Computed values

Q: What does r²SCAN give for the Σ59 (553)[1-10] symmetric tilt grain boundary in diamond-cubic Ge (remark: may depend on the cell's size)?
A: The shortest Ge-Ge distance is 2.37 Å.